Compound & Symmetry & System & Method & Remark & Result \\
\hline
CoZr$_{2}$Si & Pmc2$_{1}$, no. 26 & neutral Si vacancy defect (Vac$_\text{Si}$), 32-atom cell & GGA-PBEsol & - & density of states within about 0.4 eV of the Fermi level 0.949 states/eV per atom \\
CuV$_{9}$ & Cmmm, no. 65 & (0 1 0) slab, 4.0 Å film & HSE & - & work function 4.42 eV \\
Pb$_{3}$S$_{2}$Se & Immm, no. 71 & (1 0 0) slab, 8.4 Å film & r2SCAN+SOC & - & ionization potential 4.85 eV \\
InCo$_{2}$Y & Pmma, no. 51 & (0 0 1) slab, 7.1 Å film & r²SCAN & - & density of states within about 0.2 eV of the Fermi level 0.654 states/eV per atom; spin polarisation near the Fermi level -5.80 %; largest spin moment on one atom 1.881 μB \\
Y2LuScO6 & P21/c & (010) surface, 8.2 Å film & GGA-PBEsol & - & ionization potential 5.58 eV \\
ReMo$_{3}$S$_{6}$Se$_{2}$ & Imm2, no. 44 & - & LDA & - & density of states within about 0.4 eV of the Fermi level 0.288 states/eV per atom \\
CuPtNb & P-6m2, no. 187 & (11-20) slab, 10.8 Å film & r²SCAN & - & work function 4.67 eV \\
InCo$_{2}$Ta & Fm-3m, no. 225 & - & r²SCAN & - & net moment 0.50 μB per atom \\
NbWS3Se & Pm & neutral Nb vacancy, 36-atom cell & optB88-vdW & - & density of states within about 0.4 eV of the Fermi level 0.484 states/eV per atom \\
CuPtBa$_{2}$Sb$_{2}$ & P-6m2, no. 187 & Ge at the Sb position (Ge$_\text{Sb}$) (next to 3 Pt), 1 in 8 & r²SCAN & - & density of states within about 0.4 eV of the Fermi level 0.345 states/eV per atom \\
Rh5Zn & - & (101) film, about 10 Å thick ({331} on the underlying cubic axes), with Co for the outermost Rh & LDA & - & density of states within about 0.2 eV of the Fermi level 1.445 states/eV per atom; spin polarisation near the Fermi level -14.41 %; largest spin moment on one atom 1.848 μB \\
Ir$_{4}$Mg$_{2}$SrSi$_{4}$ & I-42m, no. 121 & Ni at the Si position (Ni$_\text{Si}$), 1 in 12 & HSE & - & density of states within about 0.4 eV of the Fermi level 0.304 states/eV per atom \\
AlRu$_{4}$Nb$_{2}$Ti & R-3m, no. 166 & neutral Ru on the Al site (Ru$_\text{Al}$), 32-atom cell, from the pure elements & r²SCAN & - & defect formation energy 2.73 eV \\
ordered K$_{0.5}$Rb$_{0.5}$UO$_{3}$ & Fm-3m, no. 225 & neutral Rb vacancy defect (Vac$_\text{Rb}$), 40-atom cell & HSE & doubtful & computed widest gap near the Fermi level 1.430 eV \\
TaZr$_{3}$S$_{8}$ & R-3m, no. 166 & two-dimensional crystal, 3 layers & HSE12 & - & computed band gap 0.00 eV \\
ZnTl$_{2}$SiTe$_{4}$ & I-42m, no. 121 & - & r2SCAN+SOC & - & mean electron mass 0.50 electron masses \\